Calculated properties

Calculations on an In atom (neighbours O at 2.05, 2.15, 2.15, 2.17 and 2.18 Å; nearest metal Ga at 3.07 Å; 3.03 Å from the defect) at an O vacancy holding one H (charge 0; as H on metal; the missing O was bonded to 2 In, 1 Ga and 1 Zn; nearest metals Zn at 2.0 Å, Ga at 2.2 Å, In at 2.6 Å, In at 2.9 Å and Ga at 3.2 Å) in amorphous InGaZnO₄ with a low mass density of 4.75 g cm⁻³ with LAK on r²SCAN geometries (remark: not checked against measurements; a learned potential made the glass; the isotropic part lacks core polarization; this form is never the stable one in HSE06) yield an isotropic ¹¹⁵In hyperfine coupling of 48.5 MHz, a principal ¹¹⁵In hyperfine value (smallest in size) of 47.7 MHz, a principal ¹¹⁵In hyperfine value (middle in size) of 48.0 MHz and a principal ¹¹⁵In hyperfine value (largest in size) of 49.9 MHz.